monoclinic lithium peroxide (110) (C2/m), terminated by Li over O, from the bulk band edges by HSE06 -> EA 0.49 eV
In0.75Al1.25O3 (R-3c), random alloy by HSE06 -> computed band gap including spin-orbit coupling 4.63 eV